DFT results

PdGe in F-43m by DFT (PBE) => density 6.655 g/cm³, mean distance to the nearest neighbour 2.439 Å, lattice constant a 5.633 Å, shortest distance from Pd to another atom 2.439 Å
NbTa2 in P-3m1, on the lattice of NbMo2 by DFT (PBEsol) => density of states within about 0.2 eV of the Fermi level 1.178 states/eV per atom, mean Fermi velocity 5.470 10⁵ m/s